Calculated properties

When orthorhombic Li3NbO4 (Pmn21) is calculated with r2SCAN, the self-trapping energy of the electron polaron is 1.01 eV, the self-trapped electron level depth is 2.22 eV and the depth of the self-trapped electron level on Nb is 2.22 eV.

When tetragonal Pr2Y3Pt2Bi (I-42m) is calculated with PBEsol, the formation energy from the elements is -0.88 eV atom⁻¹.